compound	system	method	remark	result
beta-Si3N4 (0001) with 6.0 OH and 6.0 NH groups per nm²	reaction Ru(PhEt)(Et-chd) → RuC8H12(H)* + C8H10* (addition of the surface's N-H to its Et-chd ligand and its Ru, with what it took from the surface in brackets, in which further bonds part too; Ru(PhEt)(Et-chd) = (1-ethyl-1,4-cyclohexadiene)(ethylbenzene)ruthenium), 1.50 nm² periodic slab model	HSE06-D3(BJ)//r2SCAN+rVV10	r2SCAN+rVV10 missed its lab check on barriers; a higher saddle may lie on the way; a lower path may exist; a spin crossing wasn't calculated; the slab has a lower form	energy barrier with respect to the adsorbed state 2.54 eV; ETS relative to the separated reactants 1.58 eV
bare Ru(0001)	reaction Si(nPr)(OMe)3 → C6H15O3Si* + H* (by C-H scission; Si(nPr)(OMe)3 = trimethoxy(propyl)silane), 1.01 nm² cell	r2SCAN+rVV10	this method missed its lab check on barriers	energy barrier with respect to the adsorbed state 0.45 eV; ETS relative to the separated reactants -1.41 eV
α-quartz SiO2(0001) with 9.7 geminal silanols per nm²	etch step (*O)2SiF(OH) + H2O(g) → (*O)SiF(OH)2 + *OH (H2O breaking the Si-O back bond), 1.44 nm² cell	HSE06-D3(BJ)//r2SCAN+rVV10	r2SCAN+rVV10 missed its lab check on barriers; a higher saddle may lie on the way	reaction barrier with respect to the adsorbed reactant 1.64 eV; transition state energy with respect to the separated reactants 1.12 eV; reverse barrier 1.11 eV
otherwise clean Si0.5Ge0.5(001)-2×1, strained to the lattice of Si (−2.0%)	reaction GeH2* → GeH* + H* (decomposition of an adsorbed fragment; the group's H moves to a surface Ge atom that is bonded to its site) bridging neighbouring atoms of two dimers in one row (Si and Si), 2.36 nm² cell	r2SCAN+rVV10	this method missed its lab check on barriers; a state with two lone dangling bonds may have a lower, spin-polarized form; one random arrangement of the alloy	Ea 0.87 eV
Si(001)-(2×1) with SB steps lacking rebonded edge atoms and H passivation away from the reaction site	reaction Si2H5* + H* → SiH2* + SiH4(g) (elimination from an adsorbed fragment; the group's SiH3 leaves with the other site's H) at two neighbouring atoms of a step's edge (Si-Si2H5 and Si-H), 4.73 nm² simulation cell	rev-vdW-DF2//r2SCAN+rVV10	not checked against measurements	Ea 2.52 eV; Eb,rev referenced to the adsorbed products 0.27 eV
bare TiN(100)	reaction GaCl3 → GaCl2* + Cl*, 1.16 nm² cell	r2SCAN+rVV10	this method missed its lab check on barriers; a higher saddle may lie on the way; other bonds change too; the adsorbed molecule has a nearly broken bond; the saddle may be that of another motion	energy barrier with respect to the adsorbed state 0.36 eV
amorphous HfO2 with 6.7 OH per nm²	reaction O-H* + SiMe2(nBu)(NMe2) → O-SiMe2(nBu)* + HNMe2 (SiMe2(nBu)(NMe2) = butyl(dimethylamino)dimethylsilane), 1.19 nm² cell	ωB97M-V//r2SCAN+rVV10	r2SCAN+rVV10 missed its lab check on barriers; crowded by its periodic images; one patch of a glass that a learned potential made	energy barrier with respect to the adsorbed state 1.26 eV
unrelaxed (coherent) Si0.75Ge0.25(001)-(2×1) layer with the in-plane lattice of Si, −1.0% strain, H-terminated surface	reaction Ge2H6(g) + H* → GeH3* + GeH4(g) (exchange with a surface group; the molecule's Ge atom gives one of its own H atoms to the leaving group, and takes the surface's) at a surface Si atom, 2.36 nm² simulation cell	ωB97M-V//r2SCAN+rVV10 with a CCSD(T) cluster correction	not checked against measurements; one random arrangement of the alloy; the saddle covers only part of the step	activation energy with respect to the adsorbed reactant 1.84 eV; ETS relative to separated reactants 1.36 eV; Eb,rev referenced to the adsorbed products 1.75 eV; overall energy barrier including desorption (largest rise from any state to a later one) 1.84 eV